DFT results

formula	symmetry	method	volume [Å³/atom]
Ba$_{2}$PdMoO$_{6}$	Fm$\bar{3}$m	GGA-PBE	14.3
LiCeBi$_{2}$	P4/nmm	r²SCAN	27.9